Calculated properties

Ru2Al3 (space group P-3m1) by optPBE-vdW (remark: without LO-TO splitting) → highest optical phonon frequency at Γ 354 cm^-1
Zn₂HgCdS₄ (space group R3m), ε_[11-20] = -3%, uniaxial by r2SCAN (remark: without LO-TO splitting) → highest optical phonon frequency at Γ 337 cm^-1